First-principles data

[r²SCAN+rVV10] cluster of 4 Au atoms on the bare NiAl(110) surface, most stable structure located, not reacted with the substrate (remark: this method missed its lab check; a larger cell may hold a lower, longer shape): energy gain per atom on clustering of isolated adatoms (positive if clustering is favourable) = 0.10 eV, detachment energy of one atom to an isolated adatom = 0.15 eV, E_form per atom (vs. bulk metal) = 0.07 eV, binding energy per atom relative to free atoms (positive = bound) = 3.75 eV, fragmentation energy into adsorbed clusters of 2 and 2 atoms = 0.24 eV
[HSE06+D3(BJ)//r²SCAN+rVV10] 4-atom Mn nanocluster on a single-layer 1T-HfS2 nanosheet, most stable structure located, not reacted with the substrate (remark: the same calculation in r2SCAN+rVV10 missed its lab check; the program warned about an electronic state; its magnetic state differs between methods): energy gain per atom on clustering of isolated adatoms (positive if clustering is favourable) = -0.06 eV, binding energy per atom relative to free atoms (positive = bound) = 1.89 eV, fragmentation energy into adsorbed clusters of 2 and 2 atoms = 0.45 eV
[RPBE] 4-atom Pd cluster on the Ir(111) surface, most stable structure located, not reacted with the substrate (remark: the same calculation in r2SCAN+rVV10 missed its lab check): energy gain per atom on clustering of isolated adatoms (positive if clustering is favourable) = 0.13 eV, detachment energy of one atom to an isolated adatom = 0.20 eV, binding energy per atom relative to free atoms (positive = bound) = 3.07 eV, fragmentation energy into adsorbed clusters of 2 and 2 atoms = 0.31 eV
[r²SCAN+rVV10] a 2-atom Bi cluster on Al(111), lowest form found, unreacted with the surface (remark: this method missed its lab check): energy gain per atom on clustering of isolated adatoms (positive if clustering is favourable) = -0.10 eV, detachment energy of one atom to an isolated adatom = -0.19 eV, binding energy per atom relative to free atoms (positive = bound) = 2.75 eV
[HSE06+D3(BJ)//r²SCAN+rVV10] cluster of 4 Mn atoms on the bare GaAs(110) surface, most stable structure located, not reacted with the substrate (remark: the same calculation in r2SCAN+rVV10 missed its lab check; may include a change of the surface itself; an atom lies within the surface; rests on an intact structure that is metastable against reacting with the surface; its magnetic state differs between methods): energy gain per atom on clustering of isolated adatoms (positive if clustering is favourable) = 0.11 eV, binding energy per atom relative to free atoms (positive = bound) = 2.20 eV, fragmentation energy into adsorbed clusters of 2 and 2 atoms = 0.54 eV
[rev-vdW-DF2] a 4-atom Ag cluster on hydroxylated monoclinic HfO2(-111), with 2.3 terminal OH and 2.3 bridging OH per nm², lowest form found, unreacted with the surface (remark: the same calculation in r2SCAN+rVV10 missed its lab check): energy gain per atom on clustering of isolated adatoms (positive if clustering is favourable) = 1.03 eV, detachment energy of one atom to an isolated adatom = 1.59 eV, E_form per atom (vs. bulk metal) = 1.12 eV, binding energy per atom relative to free atoms (positive = bound) = 1.65 eV, fragmentation energy into adsorbed clusters of 2 and 2 atoms = 0.51 eV
[GGA-PBEsol] 6-atom Ta nanocluster on adsorbate-free beta-Si3N4(0001), most stable structure located, not reacted with the substrate (remark: the same calculation in r2SCAN+rVV10 missed its lab check; an atom lies within the surface; the intact adatom is only metastable; rests on an intact structure that is metastable against reacting with the surface; a cluster reacted with the surface in this method; the surface is metastable, as it has a lower form; the flat form isn't level): energy gain per atom on clustering of isolated adatoms (positive if clustering is favourable) = -1.05 eV
[GGA-PBEsol] Mn_3 cluster on monolayer MoSe2, most stable structure located, not reacted with the substrate (remark: the same calculation in r2SCAN+rVV10 missed its lab check; rests on an intact structure that is metastable against reacting with the surface): energy gain per atom on clustering of isolated adatoms (positive if clustering is favourable) = 0.81 eV, detachment energy of one atom to an isolated adatom = 1.66 eV, binding energy per atom relative to free atoms (positive = bound) = 1.91 eV
[r²SCAN+rVV10] 3-atom Ru cluster on the bare, p(2×2)-reconstructed Ge(100) surface with buckled dimers, lowest-energy isomer located, incl. any surface reaction (remark: this method missed its lab check; an atom lies within the surface; the lowest form lies wholly beneath the top layer; it reacts with the surface, and a lower structure may well be missing): energy gain per atom on clustering of isolated adatoms (positive if clustering is favourable) = -0.16 eV, E_form per atom (vs. bulk metal) = 0.49 eV
[GGA-PBEsol] Cu_6 cluster on low-cristobalite SiO2(101) with 4.9 single silanol groups per square nanometre, most stable structure located, not reacted with the substrate (remark: the same calculation in r2SCAN+rVV10 missed its lab check; the intact adatom is only metastable; a cluster changed between flat and heaped in this method; the flat form isn't level): energy gain per atom on clustering of isolated adatoms (positive if clustering is favourable) = 1.76 eV
[rev-vdW-DF2] a 2-atom Rh cluster on Si(100)-(2×1), with one H on each dimer atom, lowest form found, including any reaction with the surface (remark: the same calculation in r2SCAN+rVV10 missed its lab check; an atom lies within the surface; the lowest form lies wholly beneath the top layer; it reacts with the surface, and a lower structure may well be missing): energy gain per atom on clustering of isolated adatoms (positive if clustering is favourable) = 0.29 eV
[r²SCAN+rVV10] Nb_2/F-TiN(111) (full F layer on the next N sites), lowest-energy isomer located, incl. any surface reaction (remark: this method missed its lab check; it reacts with the surface, and a lower structure may well be missing; an idealized termination): energy gain per atom on clustering of isolated adatoms (positive if clustering is favourable) = 1.26 eV, E_form per atom (vs. bulk metal) = 2.90 eV, binding energy per atom relative to free atoms (positive = bound) = 3.86 eV
[r²SCAN+rVV10] Fe_n (n = 2) on O-precovered Mo(110) (½ ML O in threefold hollows, 2×1 periodicity), lowest-energy isomer located, incl. any surface reaction (remark: this method missed its lab check; it reacts with the surface, and a lower structure may well be missing): energy gain per atom on clustering of isolated adatoms (positive if clustering is favourable) = 0.32 eV, E_form per atom (vs. bulk metal) = 1.21 eV, binding energy per atom relative to free atoms (positive = bound) = 3.68 eV
[r²SCAN+rVV10] 2-atom Bi cluster on the Pt(111) surface, most stable structure located, not reacted with the substrate (remark: this method missed its lab check; the program warned about an electronic state): energy gain per atom on clustering of isolated adatoms (positive if clustering is favourable) = -0.22 eV, detachment energy of one atom to an isolated adatom = -0.44 eV, binding energy per atom relative to free atoms (positive = bound) = 4.39 eV
[rev-vdW-DF2] 5-atom Sn nanocluster on a single-layer 1T-PtSe2 nanosheet, most stable structure located, not reacted with the substrate (remark: the same calculation in r2SCAN+rVV10 missed its lab check): energy gain per atom on clustering of isolated adatoms (positive if clustering is favourable) = 0.90 eV, detachment energy of one atom to an isolated adatom = 1.22 eV, fragmentation energy into adsorbed clusters of 3 and 2 atoms = 1.66 eV
[r²SCAN+rVV10] Au_2 adsorbed on pristine CoSi2(111) with an outermost Si-Co-Si trilayer, most stable structure located, not reacted with the substrate (remark: this method missed its lab check): energy gain per atom on clustering of isolated adatoms (positive if clustering is favourable) = -0.34 eV, detachment energy of one atom to an isolated adatom = -0.67 eV, E_form per atom (vs. bulk metal) = 0.00 eV, binding energy per atom relative to free atoms (positive = bound) = 3.82 eV
[r²SCAN+rVV10] cluster of 5 Re atoms on the bare AlN(10-10) surface, most stable structure located, not reacted with the substrate (remark: this method missed its lab check; a larger cell may hold a lower, longer shape): energy gain per atom on clustering of isolated adatoms (positive if clustering is favourable) = 2.46 eV, detachment energy of one atom to an isolated adatom = 3.03 eV, E_form per atom (vs. bulk metal) = 2.77 eV, binding energy per atom relative to free atoms (positive = bound) = 5.19 eV, fragmentation energy into adsorbed clusters of 3 and 2 atoms = 2.96 eV
[rev-vdW-DF2] cluster of 3 Ta atoms on the bare GaN(10-10) surface, most stable structure located, not reacted with the substrate (remark: the same calculation in r2SCAN+rVV10 missed its lab check; the intact adatom is only metastable; rests on an intact structure that is metastable against reacting with the surface; the flat form isn't level): energy gain per atom on clustering of isolated adatoms (positive if clustering is favourable) = -0.02 eV, detachment energy of one atom to an isolated adatom = 0.69 eV
[r²SCAN+rVV10] Co_5 cluster on the bare (0001) surface of hexagonal La2O3, most stable structure located, not reacted with the substrate (remark: this method missed its lab check): energy gain per atom on clustering of isolated adatoms (positive if clustering is favourable) = 1.32 eV, detachment energy of one atom to an isolated adatom = 1.75 eV, binding energy per atom relative to free atoms (positive = bound) = 3.08 eV, fragmentation energy into adsorbed clusters of 3 and 2 atoms = 1.90 eV
[RPBE] 4-atom Bi cluster on the Ag(111) surface, most stable structure located, not reacted with the substrate (remark: the same calculation in r2SCAN+rVV10 missed its lab check): energy gain per atom on clustering of isolated adatoms (positive if clustering is favourable) = 0.43 eV, detachment energy of one atom to an isolated adatom = 0.43 eV, binding energy per atom relative to free atoms (positive = bound) = 2.30 eV, fragmentation energy into adsorbed clusters of 2 and 2 atoms = 0.86 eV
[HSE06+D3(BJ)//r²SCAN+rVV10] Re_6 cluster on monolayer WS2, most stable structure located, not reacted with the substrate (remark: the same calculation in r2SCAN+rVV10 missed its lab check; the intact adatom is only metastable): energy gain per atom on clustering of isolated adatoms (positive if clustering is favourable) = 3.15 eV
[GGA-PBEsol] Ag_n (n = 6) on O-precovered W(110) (½ ML O in threefold hollows, 2×1 periodicity), most stable structure located, not reacted with the substrate (remark: the same calculation in r2SCAN+rVV10 missed its lab check; a larger cell may hold a lower, longer shape): energy gain per atom on clustering of isolated adatoms (positive if clustering is favourable) = 0.02 eV, detachment energy of one atom to an isolated adatom = 0.05 eV, E_form per atom (vs. bulk metal) = 0.61 eV, binding energy per atom relative to free atoms (positive = bound) = 2.48 eV, fragmentation energy into adsorbed clusters of 4 and 2 atoms = -0.24 eV, fragmentation energy into adsorbed clusters of 3 and 3 atoms = -0.89 eV
[RPBE] cluster of 2 Mn atoms on the bare ZrN(100) surface, most stable structure located, not reacted with the substrate (remark: the same calculation in r2SCAN+rVV10 missed its lab check): energy gain per atom on clustering of isolated adatoms (positive if clustering is favourable) = 0.33 eV, detachment energy of one atom to an isolated adatom = 0.66 eV, binding energy per atom relative to free atoms (positive = bound) = 1.79 eV
[GGA-PBEsol] cluster of 5 Pt atoms on the bare TiC(100) surface, most stable structure located, not reacted with the substrate (remark: the same calculation in r2SCAN+rVV10 missed its lab check; a larger cell may hold a lower, longer shape): energy gain per atom on clustering of isolated adatoms (positive if clustering is favourable) = 0.74 eV, detachment energy of one atom to an isolated adatom = 1.39 eV, E_form per atom (vs. bulk metal) = 0.54 eV, fragmentation energy into adsorbed clusters of 3 and 2 atoms = 1.46 eV